First-principles data

## hydroxylated monoclinic (-111) HfO2 with surface densities of 2.3 × 10¹⁴ cm⁻² terminal OH, 2.3 × 10¹⁴ cm⁻² bridging OH and 2.3 × 10¹⁴ cm⁻² H2O, surface O atom (bonded to H and Hf; accepting an H bond from N; level with the adsorbate-free surface's top heavy atom) beside reacted Zr(NMe2)4 (turned into C8H26N4Zr (with H2 from the slab, on O)), adsorption density 0.76 nm⁻²
PBEsol ΔSCF on r²SCAN+rVV10 geometries results
remark: its lab check passed, but had no case like this; other products may be lower
BE(O 1s) relative to E_vac of the surface prior to adsorption (single-line experimental calibration): 535.55 eV
O 1s binding energy shift relative to the substrate peak: 0.66 eV

## bare wurtzite ZnO(10-10), surface O atom (bonded to 2 Zn, and to Si of the adsorbate; 0.1 Å below the adsorbate-free surface's top heavy atom) beside the adsorbed product of the step SiCl3* → SiCl2* + Cl* (earlier: Si2Cl6 dissociates at its bond to SiCl3; SiCl3 = trichlorosilyl), coverage 0.75 per nm²
r²SCAN ΔSCF on r²SCAN+rVV10 geometries results
remark: its lab check passed, but had no case like this; the product may have lower forms
BE(O 1s) relative to E_vac of the surface prior to adsorption (single-line experimental calibration): 536.79 eV
O 1s binding energy shift relative to the substrate peak: 1.32 eV
initial-state contribution to the O 1s core-level shift relative to the substrate peak: 0.70 eV
final-state (screening) contribution to the O 1s binding energy shift from the substrate line: 0.62 eV

## (0001)-oriented hexagonal La2O3 with a hydroxylated surface carrying 10.0 OH sites per nm², surface O atom (bonded to H and 2 La, and to Ti of the adsorbate; level with the adsorbate-free surface's top heavy atom; one of 2 alike) beside the adsorbed product of the step O-H* + TiCl4 → O-TiCl3* + HCl, adsorption density 0.83 nm⁻²
r²SCAN ΔSCF on r²SCAN+rVV10 geometries results
remark: its lab check passed, but had no case like this; one of several forms of this termination; the surface is metastable, as it has a lower form; the product may have lower forms; a little less sure, as it converged slowly
BE(O 1s) relative to E_vac of the surface prior to adsorption (single-line experimental calibration): 534.75 eV

## amorphous InGaZnO4 with 6.9 OH groups/nm², surface O atom (bonded to Ga, and to Sn of the adsorbate; 0.7 Å above the adsorbate-free surface's top heavy atom) beside the adsorbed product of the step O-H* + O-Sn(NMe2)3* → (O)2Sn(NMe2)2* + HNMe2 (earlier: Sn(NMe2)4 binds at O-H and loses NMe2 as HNMe2), adsorption density 0.86 nm⁻²
r²SCAN ΔSCF on r²SCAN+rVV10 geometries results
remark: its lab check passed, but had no case like this; one small patch, and a learned potential made the glass; the surface is metastable, as it has a lower form; the product may have lower forms
BE(O 1s) relative to E_vac of the surface prior to adsorption (single-line experimental calibration): 534.64 eV
O 1s binding energy shift relative to the substrate peak: 0.09 eV
initial-state contribution to the O 1s core-level shift relative to the substrate peak: -0.22 eV
final-state (screening) contribution to the O 1s binding energy shift from the substrate line: 0.31 eV